DFT results

1. decomposition step of surface-bound cyclic CH(CH3)CH2N(CH3)2SiHO to cyclic CH(CH3)CH2N(CH3)2SiO plus adsorbed H on Ni(111): rev-vdW-DF2 (remark: not checked against measurements) energy change of the surface reaction, each species adsorbed on its own -0.35 eV
2. reaction TiBr4* → TiBr3* + Br* on Al-terminated γ-TiAl(110) precovered with 3.7 CH3CH(CH2)CH3 per nm², cell cross-section 1.37 nm^2: RPBE//rev-vdW-DF2 (remark: the surface itself rearranges; may include the slab's own magnetism; the program warned about an electronic state; an adsorbed state may be short-lived; the layer rearranges into a higher form than its reference, and a lower one may exist; may include a further rebuilding of the surface; getting through the layer probably has a higher barrier; no saddle, as the path falls straight to the products; the reactant is unbound in this method, so this means little) energy barrier of the proposed pathway from the adsorbed reactant 2.00 eV